Simulation summary

| Compound | Space group | Functional | Remark | Highest zone-center phonon frequency [cm-1] |
|---|---|---|---|---|
| Co2PdNi2 | R-3m | PBEsol | without LO-TO splitting | 288 |
| Zr₂Rh₂In | P4/mbm, #127 | PBEsol | without LO-TO splitting | 229 |
| Ba₂Zn₂SiSn | P-6m2, #187 | PET-OMAD-S (machine-learned potential) | without LO-TO splitting | 224 |
| Zr₂CoGa₃ | P6₃/mmc, #194 | MACE-MPA-0 (machine-learned potential) | without LO-TO splitting | 250 |
| Ca₂Pd₆Ge₃ | P-62m, #189 | PET-OMAD-S (machine-learned potential) | without LO-TO splitting | 244 |
| Sr₂MgSb₂ | Cmc2₁, #36 | SevenNet-0 (machine-learned potential) | without LO-TO splitting | 216 |
| Cs2AgAuCl2Br4 | I4/mmm | PBEsol | without LO-TO splitting | 306 |
| MoFe2Pt3 | P4/mmm | EAM (force field) | without LO-TO splitting | 225 |
| TiPt₂Cu | P4/mmm, #123 | MACE-MPA-0 (machine-learned potential) | without LO-TO splitting | 255 |
| ScSeCl | Pmmn, #59 | PET-MAD-S 1.6+D3(BJ) (machine-learned potential) | without LO-TO splitting | 323 |
| CdZn₄SeTe₄ | Imm2, #44 | PBEsol | without LO-TO splitting | 214 |
| ordered MgSe₀.₅Te₀.₅ | R-3m, #166 | MACE-MPA-0 (machine-learned potential) | without LO-TO splitting | 278 |
| Ca2CuFeO3Se | P4/nmm | r2SCAN | without LO-TO splitting | 673 |
| Fe2AgAl3 | P4/mmm | PBEsol | without LO-TO splitting | 345 |
| Sc₆ZnTe₂ | P-62m, #189 | PET-OMat-S (machine-learned potential) | without LO-TO splitting | 224 |
| Rh₃Ni | I4/mmm, #139 | PBEsol | without LO-TO splitting | 251 |
| La₅GaSe₄ | I4/m, #87 | MACE-MPA-0 (machine-learned potential) | without LO-TO splitting | 144 |
| MnGa12 | Im-3 | PBEsol | without LO-TO splitting | 205 |
| YHf4Ru5 | P4/mmm | PET-OMAD-S (machine-learned potential) | without LO-TO splitting | 227 |
| SrRhAs | P6₃/mmc, #194 | PBEsol | without LO-TO splitting | 243 |
| V₂SnO₆ | P-31m, #162 | PBEsol | without LO-TO splitting | 638 |
| NiBiTe | Pmn2₁, #31 | PBEsol | without LO-TO splitting | 210 |
| Ca₃ZrPd₄ | P4/mmm, #123 | PBEsol | without LO-TO splitting | 218 |
| Ru₃Pt₂Ni | P3m1, #156 | SevenNet-l3i5 (machine-learned potential) | without LO-TO splitting | 255 |